Calculated properties

PBEsol gives substitutional tungsten on the molybdenum site (W<sub>Mo</sub>) (site 2 of 2) in Mo<sub>2</sub>N<sub>2</sub>RuTi [Imm2] (W doping level: 10%) a lattice constant a of 4.178 Å, a b of 4.180 Å, a c-axis lattice parameter of 7.938 Å, a mean distance between the dopant and its 3 nearest neighbours of 2.094 Å and a per-atom volume change ΔV/V<sub>0</sub> of 0.129 %.
PET-OMat-S (machine-learned potential) gives ordered Ta<sub>0.25</sub>Nb<sub>0.75</sub>P [Cm] a G<sub>VRH</sub> of 110.2 GPa, a VRH-averaged elastic modulus E of 277.0 GPa and a Poisson's ratio (Hill) of 0.256.
PBEsol predicts that a neutral gadolinium antisite on the lithium site (Gd<sub>Li</sub>) in GdLiSe<sub>2</sub> [R-3m] (28-atom supercell, referenced to the pure elements) has an E<sub>form</sub> of -0.96 eV.
LDA predicts that SSeTi [P3m1] has a density of states N(E) averaged over approximately E<sub>F</sub> ± 0.2 eV of 0.266 states/eV per atom and an average v<sub>F</sub> of 3.707 10⁵ m/s.
revPBE+D3(BJ) predicts that the (100) facet of Al<sub>2</sub>As<sub>5</sub>Ga<sub>2</sub>In [I-4m2] (6.1 Å thick layer) (remark: doubtful: it includes the strain energy of another functional's geometry) has a surface energy per unit area of 1.00 J m-2.
PBE predicts that the (11-20) facet of ordered In<sub>0.5</sub>Ga<sub>0.5</sub>P [P3m1] (6.1 Å thick layer) has a surface energy per unit area of 0.57 J m-2.
r2SCAN predicts that substitutional selenium on the sulfur site (Se<sub>S</sub>) (next to 1 Nb and 2 Ta) in a sheet of ordered Ta<sub>0.75</sub>Nb<sub>0.25</sub>S<sub>2</sub> (1/24 substitution) (remark: doubtful) has a density of states N(E) averaged over approximately E<sub>F</sub> ± 0.4 eV of 0.546 states/eV per atom.
PBE0@PBE predicts that ordered Hf<sub>0.5</sub>Zr<sub>0.5</sub>O<sub>2</sub> [P2<sub>1</sub>/m] has a calculated smallest direct gap of 7.042 eV.
LDA predicts that a two-dimensional (2D) nanosheet of scacchite (manganese(II) chloride) [R-3m] (3-layer) (remark: not the ground state) has an electron affinity χ of 5.13 eV.
r2SCAN gives a neutral phosphorus vacancy (V<sub>P</sub>) (site 5 of 6) in AlBP<sub>2</sub> [P3m1] (calculated in a cell of 48 atoms) a maximum atomic displacement in the host lattice of 0.307 Å.
LDA predicts that HfSe2 [P21/c] (remark: doubtful: it includes the strain energy of another functional's geometry) has a heat of formation of -1.24 eV atom⁻¹.
PBE+D3(BJ) gives ordered SnS<sub>0.6</sub>Se<sub>1.4</sub> [Cm] an average electron effective mass of 0.32 m_0.
HSE06@PBE gives the (001) facet of ordered Sn<sub>0.5</sub>Ge<sub>0.5</sub>O<sub>2</sub> [P2<sub>1</sub>/c] (4.9 Å thick layer) a calculated smallest direct gap of 2.608 eV.
r2SCAN+rVV10 gives the (010) facet of modderite (cobalt arsenide) (3.5 Å thick layer) a density of states N(E) averaged over approximately E<sub>F</sub> ± 0.4 eV of 0.655 states/eV per atom, a spin polarisation of the electronic states near the Fermi level of -16.45 % and a largest single-site spin moment (m<sub>max</sub>) of 0.302 Bohr magnetons.
PBEsol predicts that CdLiPt<sub>3</sub>Zn<sub>3</sub> [P-4m2] has a density of states N(E) averaged over approximately E<sub>F</sub> ± 0.4 eV of 0.330 states/eV per atom.
PBEsol gives the (11-20) facet of CoPtSi<sub>4</sub> [R-3m] (3.9 Å thick layer) a vacuum work function of 4.79 eV.
r2SCAN predicts that a neutral silicon vacancy (V<sub>Si</sub>) (site 6 of 6) in ordered Si<sub>0.5</sub>Ge<sub>0.5</sub> [Cm] (36-site supercell, μ_Ge at the Ge-rich limit) (remark: doubtful: it includes the strain energy of another functional's geometry) has an E<sub>form</sub> of 3.85 eV.
optB88-vdW gives a two-dimensional (2D) nanosheet of S<sub>2</sub>Se<sub>2</sub>SnTa [Pm] (2-layer) (remark: doubtful) a vacuum work function of 5.48 eV.
PBEsol gives substitutional lanthanum (La<sub>Ba</sub>) in Ba (barium) [Im-3m] (1/32 substitution) a density of states N(E) averaged over approximately E<sub>F</sub> ± 0.4 eV of 1.413 states/eV per atom.
r2SCAN gives substitutional nitrogen on the carbon site (N<sub>C</sub>) (next to 4 Si) in C<sub>5</sub>HfSi<sub>4</sub> [I-4] (1/20 substitution) an energy of substitution of -0.38 eV.
PBEsol gives MnTe (manganese telluride) [P6<sub>3</sub>/mmc] a density of states N(E) averaged over approximately E<sub>F</sub> ± 0.4 eV of 1.181 states/eV per atom, a spin polarisation of the electronic states near the Fermi level of -40.42 % and a largest single-site spin moment (m<sub>max</sub>) of 2.535 Bohr magnetons. In the lab, MnTe (NiAs type, P63/mmc) shows an ordered moment of 5 μB (for Mn).
LAK predicts that Lu<sub>3</sub>Sc<sub>5</sub>Te [P-62m] has a calculated band gap of 0.00 eV.
HSE06 gives the (110) surface of SC16 GaAs [Pa-3] (9.7 Å film) a calculated smallest direct gap of 0.934 eV. When bulk GaAs (sphalerite, F-43m) is measured, the band gap is 1.43 eV (at Γ).
r2SCAN predicts that a neutral Si-on-C antisite (site 3 of 6) in PbSi5C6 [Pm] (24-atom cell, from the pure elements) has an E<sub>form</sub> of 4.17 eV.
r2SCAN+rVV10 predicts that the (001) facet of wulfenite (lead molybdate) (6.0 Å thick layer) has an electron affinity χ of 3.94 eV.
r2SCAN gives a neutral tellurium vacancy (V<sub>Te</sub>) (site 7 of 9) in a sheet of Bi<sub>5</sub>SbTe<sub>9</sub> (calculated in a cell of 30 atoms) (remark: doubtful) an electron affinity χ of 4.26 eV.
PBE0@PBE gives a two-dimensional (2D) nanosheet of BiSbTe<sub>3</sub> [P2<sub>1</sub>/m] (thickness 1 layer) an electron affinity χ of 3.79 eV.
PBEsol predicts that F<sub>2</sub>H<sub>2</sub>K<sub>2</sub>Mg [I4/mmm] has a G<sub>VRH</sub> of 21.68 GPa, a VRH-averaged elastic modulus E of 53.66 GPa, an elastic tensor component C<sub>11</sub> of 80.53 GPa, an elastic tensor component C<sub>12</sub> of 20.02 GPa and an elastic tensor component C<sub>13</sub> of 16.92 GPa.
MEAM (force field) predicts that Co<sub>3</sub>Fe<sub>2</sub> [C2/m] has a cell volume per atom of 11.4 A^3/atom.
PBEsol gives the (110) facet of tetrataenite (FeNi) (10.5 Å thick layer) a density of states N(E) averaged over approximately E<sub>F</sub> ± 0.2 eV of 0.868 states/eV per atom, a spin polarisation of the electronic states near the Fermi level of -61.31 % and a largest single-site spin moment (m<sub>max</sub>) of 2.922 Bohr magnetons.
PBE predicts that the (10-10) facet of C<sub>3</sub>NbTa<sub>2</sub> [P-3m1] (10.9 Å thick layer) has a vacuum work function of 3.94 eV.
revPBE predicts that the (11-20) facet of ordered Mg<sub>0.5</sub>Hg<sub>0.5</sub>S [R3m] (8.3 Å thick layer) has an electron affinity χ of 4.32 eV.